We ran PBEsol on HSE06 geometries on the (V$_\text{C}$–P$_\text{Si}$) defect complex in 4H-silicon carbide [P6$_3$mc, no. 186] (4H polytype, charge 0, spin 1/2, on the quasi-cubic site of C and the quasi-cubic site of Si, about Cs symmetry, nucleus: P with 3 C at 1.85 to 1.86 Å, part of the defect, 3.13 Å from the atom with the most spin) and found that its integrated spin magnetization in the atom's Voronoi volume is 0.031 electrons.